DFT results

Q: What does r²SCAN give for an O atom (bonded to 3 In; 1.74 Å from the defect) at interstitial H (charge +1; as a hydroxyl; nearest metals In at 2.6 Å, In at 2.6 Å, In at 2.7 Å, In at 3.2 Å and In at 3.5 Å) in amorphous In-Ga-Zn oxide (In:Ga:Zn = 4:1:1) (remark: such values missed their lab check; a learned potential made the glass; the structure isn't a minimum in HSE06; the sign means little, as η is near 1)?
A: The C_Q(¹⁷O) is -4.00 MHz and the EFG tensor asymmetry is 0.92.

Q: What does r²SCAN give for an O atom (bonded to 3 In; 3.73 Å from the defect) at interstitial H (charge -1; as a hydroxyl; nearest metals In at 2.6 Å, In at 2.6 Å, Zn at 2.7 Å, Zn at 2.8 Å and Zn at 3.0 Å) in amorphous In-Ga-Zn oxide (In:Ga:Zn = 2:1:2) (remark: such values missed their lab check; a learned potential made the glass; it may ionize in a larger cell; metals trap two of the electrons, and in HSE06 such forms are almost never as stable as charge +1; includes a lasting rearrangement of the glass)?
A: The C_Q(¹⁷O) is 6.08 MHz and the EFG tensor asymmetry is 0.24.

Task: estimate the LAK on r2SCAN geometries result for an O atom (bonded to 2 In, 1 Ga and 1 Zn; 2.87 Å from the defect) at interstitial H (charge -1; as a hydroxyl; nearest metals Ga at 2.3 Å, Zn at 2.4 Å, Zn at 2.5 Å, Zn at 2.5 Å and In at 3.1 Å) in amorphous InGaZnO_x (In/Ga/Zn molar ratio 1/1/2) (remark: such values missed their lab check; a learned potential made the glass; it may ionize in a larger cell; metals trap two of the electrons, and in HSE06 such forms are almost never as stable as charge +1).
Answer: C_Q(¹⁷O) 1.39 MHz

Task: estimate the LAK on r2SCAN geometries result for an O atom (bonded to 1 In and 3 Ga; 3.86 Å from the defect) at an O vacancy holding two H (charge +2; as one H on metal and a hydroxyl; the missing O was bonded to 1 In and 2 Ga; nearest metals Ga at 1.8 Å, In at 2.1 Å, Ga at 2.2 Å, In at 3.3 Å and Ga at 3.6 Å) in amorphous indium gallium oxide with an atomic In:Ga ratio of 1:2 (remark: such values missed their lab check; a learned potential made the glass; the structure isn't a minimum in HSE06).
Answer: C_Q(¹⁷O) 4.22 MHz